First-principles data

Task: estimate the PBEsol result for Ba2MgCdPt4In2 in C222.
Answer: average distance between Cd and its 4 nearest neighbours 2.790 Å

Q: What does HSE06 give for Cd2Ge2P3As in C2, No. 5?
A: The average distance between Cd and its 4 nearest neighbours is 2.588 Å.

Q: What does HSE06 give for ZnCd5S4Te2 in P1, No. 1?
A: The average distance between Cd and its 4 nearest neighbours is 2.649 Å.

Task: estimate the HSE06 result for ZnCd3Sb8 in P1.
Answer: average distance between Cd and its 4 nearest neighbours 2.839 Å

Q: What does PBEsol give for Ba2Mg3CdGe4 in C222, No. 21?
A: The average distance between Cd and its 4 nearest neighbours is 2.812 Å.

Q: What does r²SCAN give for Cd2Zn4S2TeSe3 in C2, No. 5?
A: The average distance between Cd and its 4 nearest neighbours is 2.591 Å.

Task: estimate the r²SCAN result for BaCdCu2O4 in Cmmm, No. 65.
Answer: average distance between Cd and its 4 nearest neighbours 2.160 Å

Task: estimate the r²SCAN result for MgCdZn2S4 in Cm, No. 8.
Answer: average distance between Cd and its 4 nearest neighbours 2.524 Å and average distance between Mg and its 4 nearest neighbours 2.448 Å

Task: estimate the PBEsol result for MgZnCd3Te5 in P1, No. 1.
Answer: average distance between Cd and its 4 nearest neighbours 2.809 Å

Task: estimate the r²SCAN result for MgZnCd2Te4 in Amm2.
Answer: average distance between Cd and its 4 nearest neighbours 2.832 Å

Q: What does HSE06 give for Zn3CdSSeTe2 in Cm, No. 8?
A: The average distance between Cd and its 4 nearest neighbours is 2.706 Å and the average distance between Zn and its 4 nearest neighbours is 2.547 Å.

Q: What does r²SCAN give for Mg2ZnCd2S2Te3 in Cm?
A: The average distance between Cd and its 4 nearest neighbours is 2.728 Å and the average distance between Zn and its 4 nearest neighbours is 2.491 Å.

Task: estimate the r²SCAN result for PbMgCd2Zn2Se6 in Cm.
Answer: average distance between Cd and its 4 nearest neighbours 2.660 Å and average distance between Mg and its 4 nearest neighbours 2.598 Å

Task: estimate the PBEsol result for PbCd3Se2Te2 in Cm, No. 8.
Answer: average distance between Cd and its 4 nearest neighbours 2.746 Å

Task: estimate the r²SCAN result for CdHg2ZnTe4 in Pm, No. 6.
Answer: average distance between Cd and its 4 nearest neighbours 2.817 Å and average distance between Hg and its 4 nearest neighbours 2.844 Å

Task: estimate the r²SCAN result for NaCd2AlSe3S in Cm, No. 8.
Answer: average distance between Cd and its 4 nearest neighbours 2.641 Å